{"formula": "Tl2SnH5F", "sg": "I4mm", "xc": "optPBE-vdW", "remark": "doubtful", "electron effective mass m* [m₀]": 0.52}
{"formula": "RhCo2Ni8", "sg": "C2/m, no. 12", "case": "(010) in-plane biaxial strain of -2.4%", "xc": "GGA-PBEsol", "average DOS within approximately ±0.4 eV of the Fermi level [states/eV per atom]": 1.340, "spin polarization P close to the Fermi level [%]": -51.80, "maximum atom-resolved spin moment [μB]": 1.712, "average in-plane stress (σxx + σyy)/2 (tensile > 0) [GPa]": -8.147}
{"formula": "Ba2AuCuAs2", "sg": "P-6m2, no. 187", "case": "at a pressure of 4 GPa", "xc": "OFR2", "average DOS within approximately ±0.2 eV of the Fermi level [states/eV per atom]": 0.092}
{"formula": "BaTiIrGa", "sg": "F-43m, no. 216", "xc": "HSE", "calculated smallest valence-to-conduction band gap at the same k-point [eV]": 0.903, "hole effective mass mh* harmonically averaged over directions [m₀]": 0.224}
{"formula": "TaNb4Ru5", "sg": "P2/m", "xc": "r²SCAN", "shortest bond length from Ta to its first coordination sphere [Å]": 2.633, "maximum first-shell bond length around tantalum [Å]": 2.665}
{"formula": "Sc3Co2Zn", "sg": "P4/mmm, no. 123", "xc": "PBEsol+DMFT", "remark": "not the ground state", "max. long-lived d moment (PM state) [μB]": 0.228, "highest instantaneous on-site magnetic moment of the d electrons [μB]": 1.431, "quasiparticle mass enhancement 1/Z": 1.343}
{"formula": "GaIn3N2Sb2", "sg": "Pm, no. 6", "case": "under uniaxial strain of -1.2% in the [001] direction", "xc": "r²SCAN", "strain energy per atom [meV atom⁻¹]": 0.695, "uniaxial stress (tension positive) [GPa]": -0.835}
{"formula": "YAu2Cu3O6", "sg": "C2/m, no. 12", "xc": "MACE-MPA-0 (machine-learned potential)", "remark": "without LO-TO splitting", "highest phonon wavenumber at q = 0 (without LO–TO splitting) [cm-1]": 658}